{"formula": "OH-terminated anatase TiO2(001) (4.7 terminal OH nm⁻²)", "case": "surface Ti atom (bonded to 5 O, and to O of the adsorbate; 1.5 Å below the adsorbate-free surface's top heavy atom) beside intact adsorbed EtCOOH, adsorbed at a surface density of 0.78 × 10¹⁴ per cm²", "xc": "r2SCAN on r2SCAN+rVV10 geometries", "remark": "the real surface's full reconstruction is left out", "ground-state partial charge on Ti from Bader analysis [e]": 2.37, "Ti Bader charge (core-hole state, incl. hole charge) [e]": 2.16}
{"formula": "bare C54-TiSi2(001)", "case": "surface Ti atom (bonded to 8 Si, and to S of the adsorbate; 0.1 Å below the adsorbate-free surface's top heavy atom) beside adsorbed atomic S, coverage 0.64 per nm²", "xc": "r2SCAN on r2SCAN+rVV10 geometries", "remark": "the thin slab distorts; the surface is metastable, as it has a lower form", "ground-state partial charge on Ti from Bader analysis [e]": 1.24, "Ti Bader charge (core-hole state, incl. hole charge) [e]": 0.84}